Calculated properties

| crystal | space group | system | theory | remark | surface energy [J/m2] |
|---|---|---|---|---|---|
| MgPd5Ag4 | #123 | (101) surface plane, 12.3 Å thick film | PET-OMat-S (machine-learned potential) | - | 1.28 |
| AuAg2SiSe4 | #121 | (100) surface plane, 14.4 Å thick film | BEEF-vdW | doubtful: it includes the strain energy of another functional's geometry | 0.24 |
| Co3In2O8 | #12 | (110) surface plane, 4.9 Å thick film | PBEsol | - | 1.34 |
| SrScCuTe3 | #11 | (010) surface plane, 4.2 Å thick film | MS1 | doubtful: it includes the strain energy of another functional's geometry | 0.35 |
| VIrGa | P-62m | (10-10) surface, 12.4 Å film | PBEsol | - | 2.61 |
| RhCu4Zn5 | #123 | (110) surface plane, 6.3 Å thick film | BEEF-vdW | doubtful: it includes the strain energy of another functional's geometry | 1.10 |
| Sr3Al2O6 | #139 | (101) surface plane, 7.4 Å thick film | rigid-ion Morse (force field) | - | 1.00 |
| Ta3W2Mo | P4/mmm | (110) surface, 9.1 Å film | SCAN+rVV10 | doubtful: it includes the strain energy of another functional's geometry | 3.24 |
| LaAl3O6 | #15 | (001) surface plane, 5.4 Å thick film | MS1 | doubtful: it includes the strain energy of another functional's geometry | 1.13 |
| Cs4ZnAs2 | #166 | (11-20) surface plane, 9.2 Å thick film | r2SCAN+SOC | doubtful: it includes the strain energy of another functional's geometry | 0.25 |
| ZrAu2 | #139 | (100) surface plane, 3.5 Å thick film | r2SCAN+SOC | - | 1.76 |
| TaPd2 | #71 | (100) surface plane, 5.7 Å thick film | HISS+SOC | doubtful: it includes the strain energy of another functional's geometry | 2.38 |
| TaRuAu | #107 | (110) surface plane, 4.7 Å thick film | LAK | doubtful: it includes the strain energy of another functional's geometry | 1.56 |
| TiPd2Zn3 | P4mm | (110) surface, 9.0 Å film | MACE-MPA-0 (machine-learned potential) | - | 1.08 |
| Au3Ag | #194 | (0001) surface plane, 9.6 Å thick film | r2SCAN | - | 0.86 |
| SrLaAgSTe2 | Cmcm | (010) surface, 21.6 Å film | BEEF-vdW | doubtful: it includes the strain energy of another functional's geometry | 0.55 |
| fluorite PaO2 | - | (311) surface plane, 8.1 Å thick film | HSE06 | doubtful: it includes the strain energy of another functional's geometry | 1.66 |
| Y2Sc4Sn3O2 | I4/mmm | (101) surface, 8.5 Å film | r2SCAN | - | 1.20 |
| AgCuF6 | R-3 | (11-20) surface, 13.1 Å film | HISS | doubtful: it includes the strain energy of another functional's geometry | 0.62 |
| Sc3Ru3BP2 | P-62m | (10-10) surface, 5.6 Å film | r2SCAN | - | 2.18 |
| CsKPdH2 | #107 | (110) surface plane, 12.0 Å thick film | HSE06 | - | 0.14 |
| V4C3 | R-3m | (10-11) surface, 5.0 Å film | PBEsol | - | 3.77 |
| Al6PAs5 | #5 | (100) surface plane, 12.0 Å thick film | HISS | doubtful: it includes the strain energy of another functional's geometry | 0.90 |
| TaNb2Mo3 | #123 | (101) surface plane, 9.1 Å thick film | SevenNet-0 (machine-learned potential) | - | 2.90 |
| MgPbSnSe3 | P3m1 | (11-20) surface, 10.3 Å film | revTPSS | doubtful: it includes the strain energy of another functional's geometry | 0.44 |
| NbPdSi | #62 | (010) surface plane, 5.6 Å thick film | rMS-RPBEl | doubtful: it includes the strain energy of another functional's geometry | 2.39 |
| Sc5Ru4Au | P4/mmm | (101) surface, 9.4 Å film | r2SCAN+SOC | doubtful: it includes the strain energy of another functional's geometry | 2.23 |
| CoPtNi2Al4 | #99 | (110) surface plane, 8.1 Å thick film | r2SCAN | - | 1.68 |
| TiVW | #129 | (100) surface plane, 6.2 Å thick film | r2SCAN+SOC | doubtful: it includes the strain energy of another functional's geometry | 2.75 |
| La3Ni2Si3 | #63 | (001) surface plane, 7.6 Å thick film | HSE06 | doubtful: it includes the strain energy of another functional's geometry | 1.40 |
| TaRh3 | P63/mmc | (0001) surface, 13.3 Å film | PBEsol | - | 2.75 |
| Ti3AlO | #63 | (110) surface plane, 11.6 Å thick film | HSEsol | doubtful: it includes the strain energy of another functional's geometry | 2.38 |